| Compound | System | Method | Remark | Result |
|---|---|---|---|---|
| α-cristobalite SiO2(101) with 4.9 single silanols per nm² | reaction O-H* + RuO4 → O-RuO3(OH)*, 1.63 nm² cell, gas at 10 Pa | transition-state theory on ωB97M-V//r²SCAN+rVV10 | r2SCAN+rVV10 missed its lab check on sticking probabilities | Arrhenius activation energy at 250 °C, relative to the adsorbed state 1.42 eV; log10 of the surface reaction rate constant relative to the adsorbed state, k in s⁻¹, T = 250 °C -1.8; log10(r_fwd / s⁻¹) per site at 250 °C, reverse reaction neglected -9.8 |
| NH2/NH-terminated amorphous Si3N4 (4.3 NH2/nm², 4.3 NH/nm²) | reaction [C4H11O3Si]* + Ru(tmm)(CO)3 → [C4H11O3Si]Ru(tmm)(CO)2* + CO (Ru(tmm)(CO)3 = tricarbonyl(trimethylenemethane)ruthenium) at a full inhibitor layer of butyltrihydroxysilane (bound by Si(nBu)(OH)3 + NH2* → SiC4H11O3* + NH3; 3.4 per nm²), 1.16 nm² surface unit cell, gas-phase pressure of 10 Pa | transition-state theory on optB88-vdW//r²SCAN+rVV10 | not checked against measurements; its edge-sharing tetrahedra may be unusually reactive; one patch of a glass that a learned potential made; the slab has a lower form; with estimated vibrations | Arrhenius activation energy at 250 °C, relative to the adsorbed state 1.95 eV; log10 of the surface reaction rate constant relative to the adsorbed state, k in s⁻¹, T = 250 °C -5.3; log10 of the rate constant of the reverse reaction in s⁻¹ at 250 °C 10.2; Arrhenius-form activation energy for release of the gaseous product from the surface at 250 °C 0.13 eV; lg(k_des/s⁻¹) for gaseous product desorption, T = 250 °C 12.3; log10 of the reaction probability at 250 °C -17.0 |
| amorphous Al2O3 with 7.2 OH/nm² | reaction O-H* + MoO2Cl2 → O-MoO2Cl* + HCl at a full inhibitor layer of trichloro(propyl)silane (bound by Si(nPr)Cl3 + H* → SiC3H7Cl2* + HCl; 2.7 per nm²), less one molecule per cell,, 1.11 nm² surface unit cell, gas-phase pressure of 10 Pa | transition-state theory on r²SCAN+rVV10 | not checked against measurements; a higher saddle may lie on the way; one patch of a glass that a learned potential made; the slab has a lower form; with estimated vibrations | Arrhenius activation energy at 400 °C, relative to the adsorbed state 0.76 eV; log10 of the attempt frequency for reaction from the adsorbed state in s⁻¹ at 400 °C 13.2; log10 of the surface reaction rate constant relative to the adsorbed state, k in s⁻¹, T = 400 °C 7.5; log10 of the rate constant of the reverse reaction in s⁻¹ at 400 °C 9.1; log10 of the reaction probability at 400 °C -2.3 |
| clean Ru(0001) surface | reaction HfCl4 → HfCl3* + Cl* at a full inhibitor layer of benzenethiol (bound by PhSH → C6H5* + S* + ½ H2; 1.9 per nm²), less one molecule per cell,, 1.57 nm² surface unit cell, gas-phase pressure of 10 Pa | transition-state theory on optB88-vdW//r²SCAN+rVV10 | not checked against measurements; with estimated vibrations | Arrhenius activation energy at 250 °C, relative to the adsorbed state 0.33 eV; log10 of the surface reaction rate constant relative to the adsorbed state, k in s⁻¹, T = 250 °C 10.0; log10 of the rate constant of the reverse reaction in s⁻¹ at 250 °C 9.1; log10(r_fwd / s⁻¹) per site at 250 °C, reverse reaction neglected 4.1 |
| amorphous HfO2 with 6.7 OH per nm² | reaction O-H* + HfCp(NMe2)3 → O-Hf(C5H5)(NMe2)2* + HNMe2 (HfCp(NMe2)3 = (cyclopentadienyl)tris(dimethylamido)hafnium) at a full inhibitor layer of methanethiol (bound by MeSH + OH* → CH3S* + H2O; 3.3 per nm²), less one molecule per cell,, 1.19 nm² cell, gas at 10 Pa | transition-state theory on optB88-vdW//r²SCAN+rVV10 | not checked against measurements; one patch of a glass that a learned potential made; with estimated vibrations | Arrhenius activation energy at 250 °C, relative to the adsorbed state 0.45 eV; log10 of the surface reaction rate constant relative to the adsorbed state, k in s⁻¹, T = 250 °C 6.1; log10 of the reaction probability at 250 °C -0.4 |
| clean W(110) surface | reaction Mo(PhEt)2 → C16H19Mo* + H* (by C-H scission; Mo(PhEt)2 = bis(ethylbenzene)molybdenum) at a full inhibitor layer of ethanol (bound by EtOH → C2H5O* + ½ H2; 6.7 per nm²), 1.48 nm² surface unit cell, gas-phase pressure of 10 Pa | transition-state theory on optB88-vdW//r²SCAN+rVV10 | not checked against measurements; an unconfirmed saddle; with estimated vibrations | Arrhenius activation energy at 250 °C, relative to the adsorbed state 2.30 eV; log10 of the surface reaction rate constant relative to the adsorbed state, k in s⁻¹, T = 250 °C -10.5; log10 of the rate constant of the reverse reaction in s⁻¹ at 250 °C 4.8; log10 of the reaction probability at 250 °C -20.9 |